{"formula": "TaAs", "sg": "P6̄m2", "case": "(112̄0) facet, 8.4 Å slab", "xc": "DFT-PBEsol", "nearest-neighbor distance averaged over all atoms [Å]": 2.578, "slab thickness between the outermost nuclei [Å]": 7.422, "minimum atomic pair distance r_min [Å]": 2.552}
{"formula": "Co₂NiCu", "sg": "I4/mmm", "case": "(100) facet, 6.9 Å slab", "xc": "DFT-PBEsol", "nearest-neighbor distance averaged over all atoms [Å]": 2.383, "slab thickness between the outermost nuclei [Å]": 5.297, "minimum atomic pair distance r_min [Å]": 2.337}